Q: What does HSE06 give for Rb2TiW3O12 (space group R-3m)?
A: The computed minimum vertical gap between the valence and conduction bands is 3.95 eV.

Task: estimate the HSE06 result for HoAgTe2 (space group P-421m) (remark: 4f levels left out).
Answer: computed minimum vertical gap between the valence and conduction bands 1.44 eV and computed band gap including spin-orbit coupling 1.36 eV

Q: What does PBE0 give for Ba2HfO4 (space group I4/mmm)?
A: The computed minimum vertical gap between the valence and conduction bands is 5.80 eV, the theoretical density is 7.36 g/cc and the ΔE vs. competing phases is -10 meV/atom.

Task: estimate the HSE06 result for MgHgSe2 (space group Pmn21).
Answer: computed minimum vertical gap between the valence and conduction bands 1.32 eV, computed band gap including spin-orbit coupling 1.25 eV, theoretical density 5.71 g/cc and ΔE vs. competing phases 10 meV/atom